First-principles data

Formula	Symmetry	Theory	Result
CaLa2Te4	I-42d	r²SCAN	electronic dielectric permittivity εel (r2SCAN meta-GGA) 9.64
In₂PdY	Cmcm, No. 63	GGA-PBEsol	calculated density 8.24 g/cm³; N(EF) 0.43 per eV per atom
Ruddlesden-Popper Ba₂O₄Pb	I4/mmm, No. 139	r2SCAN+rVV10	electron effective mass 0.47 mₑ
CsCuSe	Cmcm	DD-r2SCANH with spin-orbit coupling	theoretical band gap Eg 3.38 eV